Calculated properties

gas-phase ligand exchange between TiBr4 and SiH2Cl2 to form TiBr3Cl and SiH2BrCl / transition-state theory with Eckart tunneling on ωB97M-V//ωB97X-D3(BJ) (remark: not checked against measurements) / common logarithm of the limiting high-pressure reaction probability per collision at 100 °C: -20.0 / common logarithm of the limiting high-pressure reaction probability per collision at 200 °C: -16.9 / common logarithm of the limiting high-pressure reaction probability per collision at 300 °C: -14.8 / common logarithm of the limiting high-pressure reaction probability per collision at 400 °C: -13.3
gas-phase reaction CH3CH2OH + Si(OH)(OSiH3)3 → H2O + Si(OSiH3)3(OCH2CH3), second reactant: a molecular model of a lone silanol; surface modeled: silica / transition-state theory with Eckart tunneling on ωB97M-V//ωB97X-D3(BJ) (remark: not checked against measurements) / common logarithm of the limiting high-pressure reaction probability per collision at 100 °C: -18.0 / common logarithm of the limiting high-pressure reaction probability per collision at 200 °C: -15.9 / common logarithm of the limiting high-pressure reaction probability per collision at 300 °C: -14.5 / common logarithm of the limiting high-pressure reaction probability per collision at 400 °C: -13.4
amorphous TiO2 with 4.1 OH/nm², reaction O-H* + Hf(NMe2)4 → O-Hf(NMe2)3* + HNMe2 (Hf(NMe2)4 = tetrakis(dimethylamido)hafnium) at a full inhibitor layer of (dimethylamino)trimethylsilane (bound by SiMe3(NMe2) + H* → SiC3H9* + C2H7N; 3.4 per nm²), less one molecule per cell,, 1.46 nm² periodic slab, gas held at 10 Pa / transition-state theory on r2SCAN+rVV10 (remark: not checked against measurements; one patch of a glass that a learned potential made; with estimated vibrations) / lg of the reactive collision probability at the surface at 250 °C: -1.7
gas-phase reaction Hf(CH3)2Cp2 + SiH(OSiH3)3 → Hf(Si(OSiH3)3)(CH3)2Cp + CpH, second reactant: a molecular model of a hydride; surface modeled: silica / transition-state theory with Eckart tunneling on ωB97M-V//ωB97X-D3(BJ) (remark: not checked against measurements) / common logarithm of the limiting high-pressure reaction probability per collision at 100 °C: -41.4 / common logarithm of the limiting high-pressure reaction probability per collision at 200 °C: -34.4 / common logarithm of the limiting high-pressure reaction probability per collision at 300 °C: -29.9 / common logarithm of the limiting high-pressure reaction probability per collision at 400 °C: -26.6
gas-phase abstraction from SiH2I2 by CH3 to form SiHI2 and CH4 / transition-state theory with Eckart tunneling on ωB97M-V//ωB97X-D3(BJ) / common logarithm of the limiting high-pressure reaction probability per collision at 100 °C: -5.6 / common logarithm of the limiting high-pressure reaction probability per collision at 200 °C: -5.1 / common logarithm of the limiting high-pressure reaction probability per collision at 300 °C: -4.7 / common logarithm of the limiting high-pressure reaction probability per collision at 400 °C: -4.5
Mo(110) (clean surface), reaction [C5H14NSi]* + TaCl5 → Cl* + [C5H14NSi]TaCl4* at a full inhibitor layer of (dimethylamino)trimethylsilane (bound by SiMe3(NMe2) → SiC5H14N* + ½ H2; 2.0 per nm²), 1.54 nm² periodic slab, gas held at 10 Pa / transition-state theory on rev-vdW-DF2//r2SCAN+rVV10 (remark: not checked against measurements; an upper limit; with estimated vibrations) / lg of the reactive collision probability at the surface at 400 °C: 0.0
bare TiN(100) slab, reaction [C6H6N]* + TiCl4 → Cl* + [C6H6N]TiCl3 at a full inhibitor layer of aniline (bound by aniline → C6H6N* + ½ H2; 4.5 per nm²), 1.78 nm² periodic slab, gas held at 10 Pa / transition-state theory on r2SCAN+rVV10 (remark: not checked against measurements; from a constrained structure, not a true saddle; the true top may be higher; with estimated vibrations) / lg of the reactive collision probability at the surface at 250 °C: -24.2
OH-terminated a-MoO3 (4.1 OH/nm²) as a model for molybdenum native oxide, reaction O-H* + Ru(dmpd)2 → O-Ru(dmpd)* + Hdmpd (Ru(dmpd)2 = bis(2,4-dimethylpentadienyl)ruthenium), 1.46 nm² periodic slab, gas held at 10 Pa / transition-state theory on r2SCAN+rVV10 (remark: this method missed its lab check on sticking probabilities; an upper limit; from a constrained structure, not a true saddle; one patch of a glass that a learned potential made; with estimated vibrations) / lg of the reactive collision probability at the surface at 250 °C: -9.6
amorphous Al2O3 with 7.2 OH/nm², reaction [C6H6N]* + Mo(C6H6)2 → [C6H6N]Mo(C6H6)* + C6H6 at a full inhibitor layer of aniline (bound by aniline + OH* → C6H6N* + H2O; 4.5 per nm²), less one molecule per cell,, 1.11 nm² periodic slab, gas held at 10 Pa / transition-state theory on rev-vdW-DF2//r2SCAN+rVV10 (remark: not checked against measurements; a structure isn't fully relaxed; from a constrained structure, not a true saddle; one patch of a glass that a learned potential made; the slab has a lower form; the true top may be higher; with estimated vibrations) / lg of the reactive collision probability at the surface at 250 °C: -22.4
gas-phase silyl group transfer between SiH3N(CH3)2 and SiH4 producing Si2H6 and HN(CH3)2 / transition-state theory with Eckart tunneling on ωB97M-V//ωB97X-D3(BJ) (remark: not checked against measurements) / common logarithm of the limiting high-pressure reaction probability per collision at 100 °C: -28.3 / common logarithm of the limiting high-pressure reaction probability per collision at 200 °C: -23.0 / common logarithm of the limiting high-pressure reaction probability per collision at 300 °C: -19.6 / common logarithm of the limiting high-pressure reaction probability per collision at 400 °C: -17.2
gas-phase reaction SiH3N(CH3)2 + Zn(C2H5)2 → SiH2(CH2CH3)(N(CH3)2) + ZnH(C2H5) / transition-state theory with Eckart tunneling on ωB97M-V//ωB97X-D3(BJ) (remark: not checked against measurements) / common logarithm of the limiting high-pressure reaction probability per collision at 100 °C: -19.3 / common logarithm of the limiting high-pressure reaction probability per collision at 200 °C: -16.7 / common logarithm of the limiting high-pressure reaction probability per collision at 300 °C: -15.1 / common logarithm of the limiting high-pressure reaction probability per collision at 400 °C: -13.9
gas-phase reaction NH3 + Si(OCH3)(OSiH3)3 → Si(OH)(OSiH3)3 + CH3NH2, second reactant: a molecular model of a methoxy group; surface modeled: silica / transition-state theory with Eckart tunneling on ωB97M-V//ωB97X-D3(BJ) (remark: not checked against measurements) / common logarithm of the limiting high-pressure reaction probability per collision at 100 °C: -45.5 / common logarithm of the limiting high-pressure reaction probability per collision at 200 °C: -36.9 / common logarithm of the limiting high-pressure reaction probability per collision at 300 °C: -31.3 / common logarithm of the limiting high-pressure reaction probability per collision at 400 °C: -27.3
the gas-phase abstraction Ru(PhEt)(chd) + CH3 → Ru(cyclo[C(CH2CH2)CHCHCHCHCH])(chd) + CH4, PhEt: ethylbenzene, chd: 1,3-cyclohexadiene / transition-state theory with Eckart tunneling on ωB97M-V//ωB97X-D3(BJ) (remark: not checked against measurements) / common logarithm of the limiting high-pressure reaction probability per collision at 100 °C: -10.8 / common logarithm of the limiting high-pressure reaction probability per collision at 200 °C: -9.7 / common logarithm of the limiting high-pressure reaction probability per collision at 300 °C: -8.8 / common logarithm of the limiting high-pressure reaction probability per collision at 400 °C: -8.2
amorphous SiO2 with 4.1 OH/nm², reaction Ru(PhEt)(Et-chd) → Ru(PhEt)* + Et-chd (Ru(PhEt)(Et-chd) = (1-ethyl-1,4-cyclohexadiene)(ethylbenzene)ruthenium) at a full inhibitor layer of (dimethylamino)trimethylsilane (bound by SiMe3(NMe2) + H* → SiC3H9* + C2H7N; 2.8 per nm²), 1.45 nm² periodic slab, gas held at 10 Pa / transition-state theory on HSE06-D3(BJ)//r2SCAN+rVV10 (remark: not checked against measurements; a higher saddle may lie on the way; from a constrained structure, not a true saddle; one patch of a glass that a learned potential made; the constraint may raise the top; the slab has a lower form; the top is only rough; with estimated vibrations) / lg of the reactive collision probability at the surface at 250 °C: -38.1
gas-phase reaction MoCl5 + Si(OOH)(OSiH3)3 → Mo(OOSi(OSiH3)3)Cl4 + HCl, second reactant: a molecular model of a hydroperoxide; surface modeled: silica / transition-state theory with Eckart tunneling on ωB97M-V//ωB97X-D3(BJ) (remark: not checked against measurements; another of the model's groups binds in the highest saddle, which may lie too low) / common logarithm of the limiting high-pressure reaction probability per collision at 100 °C: -8.6 / common logarithm of the limiting high-pressure reaction probability per collision at 200 °C: -8.5 / common logarithm of the limiting high-pressure reaction probability per collision at 300 °C: -8.4 / common logarithm of the limiting high-pressure reaction probability per collision at 400 °C: -8.2
gas-phase abstraction Ru(PhEt)(chd) + H → Ru(cyclo[C(CHCH3)CHCHCHCHCH])(chd) + H2, PhEt: ethylbenzene, chd: 1,3-cyclohexadiene / transition-state theory with Eckart tunneling on ωB97M-V//ωB97X-D3(BJ) (remark: not checked against measurements) / common logarithm of the limiting high-pressure reaction probability per collision at 100 °C: -6.0 / common logarithm of the limiting high-pressure reaction probability per collision at 200 °C: -5.3 / common logarithm of the limiting high-pressure reaction probability per collision at 300 °C: -4.8 / common logarithm of the limiting high-pressure reaction probability per collision at 400 °C: -4.4
gas-phase reaction Al(CH3CH(CH3)O)(CH3)2 + SiH3OSiOSiH3 → Al(Si(CH3)(OSiH3)2)(CH3CH(CH3)O)(CH3), second reactant: a molecular model of a twofold Si, which is a silylene; surface modeled: silica / transition-state theory with Eckart tunneling on ωB97M-V//ωB97X-D3(BJ) (remark: not checked against measurements; overstated, as the saddle lies below the reactants) / common logarithm of the limiting high-pressure reaction probability per collision at 100 °C: -4.5 / common logarithm of the limiting high-pressure reaction probability per collision at 200 °C: -5.2 / common logarithm of the limiting high-pressure reaction probability per collision at 300 °C: -5.5 / common logarithm of the limiting high-pressure reaction probability per collision at 400 °C: -5.8
gas-phase proton-transfer reaction SiCl4 + HCOOH → SiCl3OCHO + HCl / transition-state theory with Eckart tunneling on ωB97M-V//ωB97X-D3(BJ) (remark: this method missed its lab check on rates) / common logarithm of the limiting high-pressure reaction probability per collision at 100 °C: -16.1 / common logarithm of the limiting high-pressure reaction probability per collision at 200 °C: -13.8 / common logarithm of the limiting high-pressure reaction probability per collision at 300 °C: -12.3 / common logarithm of the limiting high-pressure reaction probability per collision at 400 °C: -11.3
(0001) surface of wurtzite CoO bearing 5.7 bridging OH groups per square nanometre, representing cobalt native oxide, reaction O-H* + HfCl4 → O-HfCl3* + HCl, 1.40 nm² periodic slab, gas held at 10 Pa / transition-state theory on HSE06-D3(BJ)//r2SCAN+rVV10 (remark: r2SCAN+rVV10 missed its lab check on sticking probabilities; other bonds change too; the products lie above the transition state; the saddle covers only an earlier part of the step; the saddle covers only part of the step; with estimated vibrations) / lg of the reactive collision probability at the surface at 250 °C: 0.0
amorphous Ta2O5 with 4.7 OH/nm², reaction O-H* + Ru(EtCp)2 → O-Ru(EtCp)* + EtCpH (Ru(EtCp)2 = bis(ethylcyclopentadienyl)ruthenium) at a full inhibitor layer of butanethiol (bound by BuSH + OH* → C4H9S* + H2O; 3.1 per nm²), less one molecule per cell,, 1.27 nm² periodic slab, gas held at 10 Pa / transition-state theory on HSE06-D3(BJ)//r2SCAN+rVV10 (remark: not checked against measurements; no saddle was found; one patch of a glass that a learned potential made; the products lie above the transition state; the slab has a lower form; with estimated vibrations) / lg of the reactive collision probability at the surface at 250 °C: -8.8
gas-phase oxidative addition Mo(CH2CHCH2)Cp(CO) + CH3OH → MoH(CH2CHCH2)(CH3O)Cp(CO) / transition-state theory with Eckart tunneling on ωB97M-V//ωB97X-D3(BJ) (remark: this method missed its lab check on rates; part of the path wasn't followed, so the barrier may be higher; may be far slower at low pressure) / common logarithm of the limiting high-pressure reaction probability per collision at 100 °C: -8.3 / common logarithm of the limiting high-pressure reaction probability per collision at 200 °C: -7.9 / common logarithm of the limiting high-pressure reaction probability per collision at 300 °C: -7.5 / common logarithm of the limiting high-pressure reaction probability per collision at 400 °C: -7.3
Ru(0001) (clean surface), reaction MoO2Cl2 → MoO2Cl* + Cl* at a full inhibitor layer of aniline (bound by aniline → C6H6N* + ½ H2; 1.9 per nm²), 1.57 nm² periodic slab, gas held at 10 Pa / transition-state theory on r2SCAN+rVV10 (remark: not checked against measurements; an upper limit; with estimated vibrations) / lg of the reactive collision probability at the surface at 400 °C: 0.0
gas-phase abstraction from RhCl(CO)2 by SiCl3 to form Rh(CO)2 and SiCl4 / transition-state theory with Eckart tunneling on ωB97M-V//ωB97X-D3(BJ) (remark: not checked against measurements; in ωB97M-V at 300 °C it's limited by collisions, so only an upper bound; part of the path wasn't followed, so the barrier may be higher; overstated, as the saddle lies below the reactants) / common logarithm of the limiting high-pressure reaction probability per collision at 100 °C: 0.0 / common logarithm of the limiting high-pressure reaction probability per collision at 200 °C: 0.0 / common logarithm of the limiting high-pressure reaction probability per collision at 300 °C: 0.0 / common logarithm of the limiting high-pressure reaction probability per collision at 400 °C: 0.0
the gas-phase oxygen transfer CoCp(CO) + N2O → CoOCp(CO) + N2 / transition-state theory with Eckart tunneling on ωB97M-V//ωB97X-D3(BJ) (remark: this method missed its lab check on rates; part of the path wasn't followed, so the barrier may be higher) / common logarithm of the limiting high-pressure reaction probability per collision at 100 °C: -16.5 / common logarithm of the limiting high-pressure reaction probability per collision at 200 °C: -13.9 / common logarithm of the limiting high-pressure reaction probability per collision at 300 °C: -12.3 / common logarithm of the limiting high-pressure reaction probability per collision at 400 °C: -11.1